Calculated properties

CsB3O5 (Cc) was studied in DD-r2SCANH with spin-orbit coupling, where its calculated band gap equals 9.44 eV. As measured, CsB3O5 (P212121) has an optical gap of 7.42 eV (absorption edge).
Within r2SCAN+rVV10, H2NaO4Ta (#43) is found to have a net moment of 0.00 μB per atom.
Within r2SCAN+U, BCrO3 (#62) (element: Li) is found to have a mean binding energy of Li in the voids of 1.17 eV per atom, a mean voltage on filling with Li of 1.17 V, a swelling on filling with Li of 32.5 %, a Li atoms taken up per formula unit of 1 and an energy above rivals once filled with Li of 141 meV per atom.
Within DFT-r2SCAN, BaMo(PO4)2 (C2/m) is found to have a calculated band gap of 0.66 eV.
AlGdZn (#194) was studied in DFT-r2SCAN, where its density equals 6.59 g/cm³, its energy above competing phases equals 16 meV/atom, its cohesive energy equals 3.50 eV/atom and its states at Fermi level equals 0.43 per eV per atom.
Within DFT-r2SCAN, Lu2NiSi3 (#20) is found to have a net moment of 0.00 μB per atom.
Within DFT-r2SCAN, HgMoO4 (#15) is found to have an energy of formation of -1.58 eV per atom.
HfLiO4Sc (#119) was studied in PBEsol, harmonic, where its lowest optical phonon at Γ (negative if imaginary) by PBEsol equals 159 cm⁻¹, its highest phonon at Γ without the LO shift by PBEsol equals 577 cm⁻¹, its lowest phonon among the waves that double the cell (negative if imaginary) by PBEsol equals 72 cm⁻¹, its most imaginary phonon (negative, or 0 if there is none) by PBEsol equals 0 cm⁻¹, its top of the phonon spectrum by PBEsol equals 782 cm⁻¹ and its mean phonon frequency by PBEsol equals 355 cm⁻¹.
Within r2SCAN+U, Fe2O3 (#36) is found to have a lead of the lowest order, collinear or not, over parallel spins of 334 meV per magnetic atom.
Cu3KSe2 (#12) was studied in DFT-HSE06, where its calculated least direct gap equals 1.07 eV.
Mn7Cl12 (P-3m1) was studied in r2SCAN+U+rVV10, where its density equals 3.12 g/cm³ and its energy above competing phases equals 47 meV/atom.
ThFe4Si4 (I4/mmm) was studied in DFT-r2SCAN, where its calculated band gap equals 0.00 eV.
Within r2SCAN+U, Fe3Li3Ni2O8 (#71) is found to have an energy of formation of -1.74 eV per atom.
Within DFT-HSE06, La2O2Te (#139) is found to have a calculated least direct gap of 3.06 eV and a density of 6.52 g/cm³.
Within DFT-r2SCAN, TaVRe2 (Fm-3m) is found to have a volume of 15.1 Å³ per atom.
(C2H4O)2(Cl2) (#2) was studied in r2SCAN+D4, where its net moment equals 0.00 μB per atom.
Within a constant relaxation time in r2SCAN, DyGa3Ge3 (#146) (temperature: 300, doping: 21) is found to have a Seebeck coefficient with 10²¹ electrons per cm³ at 300 K from the bands alone of -35 μV/K.
Within r2SCAN+U, CoCs2Fe2O6 (#122) is found to have a density of 4.11 g/cm³ and an energy above competing phases of 26 meV/atom.
HNaTe (#11) was studied in DFT-HSE06, where its calculated band gap equals 2.95 eV.
Within DFT-r2SCAN, FeMn (#221) is found to have a density of 7.26 g/cm³, a cohesive energy of 3.81 eV/atom and a states at Fermi level of 0.521 per eV per atom.
K5Ni2O6 (#12) was studied in DFT-r2SCAN, where its net moment equals 0.00 μB per atom.
Within DFT-HSE06, Zn2Hf3Ta2O13 (P1) (no spin) is found to have an energy of formation of -2.89 eV per atom.
Within DFT-r2SCAN, LiUN2 (P-3m1) is found to have a largest atomic moment of 0.93 μB, a magnetisation of 0.00 T and a lead of parallel spins over the best other order of -9 meV per magnetic atom.
GdAuSn (P63mc) was studied in DFT-r2SCAN, where its largest atomic moment equals 7.11 μB, its magnetisation equals 0.00 T, its size of the spin polarisation at Fermi level equals 0.0 % and its lead of parallel spins over the best other order equals -15 meV per magnetic atom.
Cu3CoCrSe4 (P-42m) was studied in DFT-r2SCAN, where its calculated band gap equals 0.00 eV.
O4RhV (#65) was studied in DFT-r2SCAN, where its largest atomic moment equals 0.39 μB, its magnetisation equals 0.04 T, its size of the spin polarisation at Fermi level equals 56 % and its lead of parallel spins over the best other order equals 6 meV per magnetic atom.
Cs4MgSb2 (R-3m) was studied in DFT-PBE, where its volume equals 57.9 Å³ per atom.
Within DFT-PBE, Br6SbTl3 (#14) is found to have a volume of 38.4 Å³ per atom.
Within DFT-HSE06, BaNa2O5Ru (#140) is found to have a band gap by HSE06 of 0.44 eV.
Within DFT-PBE, rucklidgeite (Bi2PbTe4) is found to have an energy of formation of -0.29 eV per atom. In experiments on it, the formation enthalpy is -0.222 eV/atom.
Within G₀W₀@r2SCAN, before the exciton, Ba2O6ScV (#225) is found to have a calculated band gap by G0W0, before the exciton of 2.71 eV.
Na2Ni2F9 (R3) was studied in r2SCAN+U, where its volume equals 11.8 Å³ per atom.